First-principles data

When a neutral lithium interstitial (Li$_\text{i}$) in monoclinic Na$_2$PdO$_3$ [C2/m] (periodic cell with 36 atoms) is calculated with N12 (remark: doubtful), the computed widest gap near the Fermi level is 0.675 eV. When monoclinic Ga$_6$P$_2$As$_3$Sb [Cm] is calculated with DFT-PBEsol, the volume is 22.6 Å³/atom.